formula; symmetry; system; method; remark; result
LaRhIn2; Cmcm; (001) surface, 4.0 Å film; r²SCAN+SOC; doubtful; density of electronic states g(E) within roughly 0.2 eV on either side of the Fermi level 1.464 states/eV per atom
Ga2Ta3Zr; Fmm2; (110) facet, 6.7 Å film; HSE06; -; density of electronic states g(E) within roughly 0.2 eV on either side of the Fermi level 0.613 states/eV per atom
C2Hf2Ti; C2/m; (001) facet, 17.6 Å film; HSE06; -; density of electronic states g(E) within roughly 0.2 eV on either side of the Fermi level 0.306 states/eV per atom
TlSe-type InGaSe2; I4/mcm; (100) surface, 12.1 Å film; GGA-PBEsol; -; density of electronic states g(E) within roughly 0.2 eV on either side of the Fermi level 0.165 states/eV per atom
GeMo5Nb6; Immm; (001) facet, 6.8 Å film; r²SCAN+SOC; -; density of electronic states g(E) within roughly 0.2 eV on either side of the Fermi level 1.099 states/eV per atom
Ta3W2Mo; P2/m; (100) surface, 5.6 Å film; vdW-DF3-opt2; -; density of electronic states g(E) within roughly 0.2 eV on either side of the Fermi level 0.984 states/eV per atom
AsBaPd; -; slab model of the (11-20) surface, about 9 Å thick, with Pt for the outermost Pd; HSE06; -; density of electronic states g(E) within roughly 0.2 eV on either side of the Fermi level 0.624 states/eV per atom
MoTa5; C2/m; (100) facet, 14.7 Å film; r²SCAN; -; density of electronic states g(E) within roughly 0.2 eV on either side of the Fermi level 0.821 states/eV per atom
Sc4GeS3; I4/mmm; (100) surface, 13.1 Å film; vdW-DF-C09; -; density of electronic states g(E) within roughly 0.2 eV on either side of the Fermi level 0.411 states/eV per atom
Z-phase CrNNb; -; -; optB88-vdW; -; density of electronic states g(E) within roughly 0.2 eV on either side of the Fermi level 0.390 states/eV per atom
IrRh3; Pm-3m; (111) facet, 8.8 Å film; HSE06; doubtful; density of electronic states g(E) within roughly 0.2 eV on either side of the Fermi level 1.038 states/eV per atom
Cu5NiPt4; C2/m; (110) facet, 10.9 Å film; r²SCAN; -; "density of electronic states g(E) within roughly 0.2 eV on either side of the Fermi level 0.613 states/eV per atom; spin polarization around the Fermi energy -27.88 %; largest atomic spin magnetic moment 0.922 Bohr magnetons"
Hf2Ni2Ti; Immm; (001) facet, 12.6 Å film; LDA; -; density of electronic states g(E) within roughly 0.2 eV on either side of the Fermi level 1.315 states/eV per atom
SrRuAgP; P4/nmm; (100) surface, 7.9 Å film; LDA; -; density of electronic states g(E) within roughly 0.2 eV on either side of the Fermi level 0.663 states/eV per atom
IrSiSr; P4/nmm; (100) facet, 10.2 Å film; HSEsol; doubtful; density of electronic states g(E) within roughly 0.2 eV on either side of the Fermi level 0.537 states/eV per atom
SnTe5; P2/m; (100) facet, 21.9 Å film; GGA-PBEsol; -; density of electronic states g(E) within roughly 0.2 eV on either side of the Fermi level 0.599 states/eV per atom
SrMg2InSn; I4mm; -; r²SCAN; -; density of electronic states g(E) within roughly 0.2 eV on either side of the Fermi level 0.233 states/eV per atom
In2PdZr; Cmcm; (010) facet, 10.4 Å film; GGA-PBEsol; -; density of electronic states g(E) within roughly 0.2 eV on either side of the Fermi level 0.577 states/eV per atom
CuSbS2; C2/c; -; LDA; -; density of electronic states g(E) within roughly 0.2 eV on either side of the Fermi level 0.245 states/eV per atom
BTeZr2; P63/mmc; (11-20) facet, 3.6 Å film; GGA-PBEsol; -; density of electronic states g(E) within roughly 0.2 eV on either side of the Fermi level 0.475 states/eV per atom
Ir3Nb; P63/mmc; -; HSE06; -; density of electronic states g(E) within roughly 0.2 eV on either side of the Fermi level 0.280 states/eV per atom
Co3Fe2Ga; P-3m1; (10-10) facet, 3.4 Å film; HSE06; -; "density of electronic states g(E) within roughly 0.2 eV on either side of the Fermi level 0.158 states/eV per atom; spin polarization around the Fermi energy 35.97 %; largest atomic spin magnetic moment 3.338 Bohr magnetons"
Cu2GaNi3; P-3m1; (10-10) facet, 10.3 Å film; LDA; -; density of electronic states g(E) within roughly 0.2 eV on either side of the Fermi level 0.520 states/eV per atom
Bi2CaRh; P4/nmm; -; SCAN+rVV10; -; density of electronic states g(E) within roughly 0.2 eV on either side of the Fermi level 0.679 states/eV per atom